Within Boltzmann equation in PET-OMat, on a structure that the potential relaxed and DFT didn't, monoclinic Cs5NiO4 (P21/c) (temperature: 300) is found to have a mean width of the phonons, as a share of their frequency, at 300 K by the Boltzmann equation in a learned potential of 13.26 %.
Within Boltzmann equation in PET-MAD, on a structure that the potential relaxed and DFT didn't, SrO2 (I4/mmm) (temperature: 300) is found to have a mean width of the phonons, as a share of their frequency, at 300 K by the Boltzmann equation in a learned potential of 39.78 %.
Within Boltzmann equation in PET-MAD, on a structure that the potential relaxed and DFT didn't, monoclinic calcium metavanadate (C2/c) (temperature: 300) is found to have a mean width of the phonons, as a share of their frequency, at 300 K by the Boltzmann equation in a learned potential of 10.08 %.
rock-salt nickel monoxide (temperature: 300) was studied in Boltzmann equation in PET-OMat, on a structure that the potential relaxed and DFT didn't, where its mean width of the phonons, as a share of their frequency, at 300 K by the Boltzmann equation in a learned potential equals 2.21 %, its share of the lattice thermal conductivity that is tunnelling between modes at 300 K by the Boltzmann equation in a learned potential equals 0.58 %, its share of the heat-carrying phonons' scattering that is by four-phonon collisions at 300 K by the Boltzmann equation in a learned potential equals 13.8 % and its free path beyond which half of the heat is carried at 300 K by the Boltzmann equation in a learned potential equals 168.7 nm.
cubic Li3Al2P3O12 (Ia-3d) (temperature: 300) was studied in Boltzmann equation in PET-MAD, on a structure that the potential relaxed and DFT didn't, where its mean width of the phonons, as a share of their frequency, at 300 K by the Boltzmann equation in a learned potential equals 15.81 %.
CsYCu2CdTe4 (Pnma) (temperature: 300) was studied in Boltzmann equation in PET-MAD, on a structure that the potential relaxed and DFT didn't, where its mean width of the phonons, as a share of their frequency, at 300 K by the Boltzmann equation in a learned potential equals 15.20 %.
trigonal potassium pentavanadate (P31m) (temperature: 300) was studied in Boltzmann equation in PET-MAD, on a structure that the potential relaxed and DFT didn't, where its mean width of the phonons, as a share of their frequency, at 300 K by the Boltzmann equation in a learned potential equals 11.97 %.
monoclinic Pb2CrVO7F (P21) (temperature: 300) was studied in Boltzmann equation in PET-MAD, on a structure that the potential relaxed and DFT didn't, where its mean width of the phonons, as a share of their frequency, at 300 K by the Boltzmann equation in a learned potential equals 12.03 %.
Within Boltzmann equation in PET-OMat, on a structure that the potential relaxed and DFT didn't, vanadium(IV) oxide(M1) (temperature: 300) is found to have a mean width of the phonons, as a share of their frequency, at 300 K by the Boltzmann equation in a learned potential of 2.54 %, a share of the lattice thermal conductivity that is tunnelling between modes at 300 K by the Boltzmann equation in a learned potential of 3.66 %, a share of the heat-carrying phonons' scattering that is by four-phonon collisions at 300 K by the Boltzmann equation in a learned potential of 5.9 % and a free path beyond which half of the heat is carried at 300 K by the Boltzmann equation in a learned potential of 15.6 nm.